Simulation summary

Sc-Ru-Al compound Sc3Ru2Al (#123)
functional: PET-MAD-S 1.6 (machine-learned potential)
remark: without LO-TO splitting
highest zone-center phonon frequency: 330 cm⁻¹

potassium sodium cadmium antimonide KNaCd2Sb2 (#164)
functional: PBEsol
remark: without LO-TO splitting
highest zone-center phonon frequency: 174 cm⁻¹

rubidium potassium platinum telluride RbKPtTe2 (#44)
functional: SevenNet-l3i5+D3(BJ) (machine-learned potential)
remark: without LO-TO splitting
highest zone-center phonon frequency: 176 cm⁻¹

Mn-Fe compound MnFe7 (#65)
functional: PBEsol
remark: without LO-TO splitting
highest zone-center phonon frequency: 337 cm⁻¹

Be2SnGeP4 (#82)
functional: PBEsol
remark: without LO-TO splitting
highest zone-center phonon frequency: 615 cm⁻¹

Cr-Fe compound Cr4Fe5 (#139)
functional: MEAM (force field)
remark: without LO-TO splitting
highest zone-center phonon frequency: 284 cm⁻¹

Ag-Cu compound Ag7Cu3 (#99)
functional: EAM (force field)
remark: without LO-TO splitting
highest zone-center phonon frequency: 215 cm⁻¹

Nb-Co-Al compound NbCo4Al5 (#123)
functional: PBEsol
remark: without LO-TO splitting
highest zone-center phonon frequency: 413 cm⁻¹

CoPt2Ni (Pmm2)
functional: PBEsol
remark: without LO-TO splitting
highest zone-center phonon frequency: 235 cm⁻¹

Nb3TiC2Ge2 (#156)
functional: PBEsol
remark: without LO-TO splitting
highest zone-center phonon frequency: 652 cm⁻¹

barium calcium antimonide BaCaSb (#129)
functional: MACE-MPA-0 (machine-learned potential)
remark: without LO-TO splitting
highest zone-center phonon frequency: 167 cm⁻¹

Mg-Pd-Ni compound Mg5Pd4Ni (#123)
functional: PBEsol
remark: without LO-TO splitting
highest zone-center phonon frequency: 305 cm⁻¹

gadolinium silver silicide GdAgSi (#189)
functional: r²SCAN
remark: without LO-TO splitting
highest zone-center phonon frequency: 276 cm⁻¹

scandium silver tin sulfide Sc2Ag2SnS6 (#12)
functional: PBEsol
remark: without LO-TO splitting
highest zone-center phonon frequency: 309 cm⁻¹

Pt4S3Se3Te2 (#8)
functional: rVV10
remark: without LO-TO splitting
highest zone-center phonon frequency: 287 cm⁻¹

BaRu2BP (#107)
functional: PBEsol
remark: without LO-TO splitting
highest zone-center phonon frequency: 548 cm⁻¹